First-principles data

HSE06 predicts that BiIn2Ni4Ti4Sb [I-4] (-1% (001) biaxial strain) has an out-of-plane strain ε⊥ for the (001) orientation of 0.767 %.

r²SCAN predicts that Mo3Co [Immm] (uniaxial strain ε = +1% along [001]) has a lowest ω_opt(Γ) (< 0 if imaginary) of 153.1 1/cm.

GGA-PBEsol gives cubic FeBaO3 (at 6 GPa) an average DOS within approximately ±0.2 eV of the Fermi level of 0.225 states/eV per atom, a degree of spin polarisation around EF of -26.04 % and a maximum atom-resolved spin moment of 2.712 μB.

LDA gives Li4Cs2Br5Cl [I-42m] a mean atomic volume of 26.3 Å³ per atom.

GGA-PBEsol gives ordered BaZr0.5Ti0.5O3 [Fm-3m] (remark: doubtful: two programs disagree under PBEsol) a static relative permittivity of 115.3.

TM predicts that Sr3CuAg2As3 [R32] (at 2 GPa) has an average DOS within approximately ±0.2 eV of the Fermi level of 0.202 states/eV per atom.

GGA-PBEsol predicts that ordered CaMgAu2Al0.5Ga0.5 [C222] (-4.5% (010) biaxial strain) (remark: without LO-TO splitting) has a highest optical phonon frequency at Γ of 363 1/cm.

GGA-PBEsol gives BaRu2GeP [I4mm] a stiffness matrix element C33 of 72.00 GPa, a stiffness matrix element C44 of 54.66 GPa, an orientationally averaged unscreened plasma frequency of 3.532 eV, an in-plane Drude plasma frequency of 3.121 eV, a bare c-axis plasma frequency ωp,c of 4.237 eV and a ρ × λ (directional average) of 19.51 10⁻¹⁶ Ω m².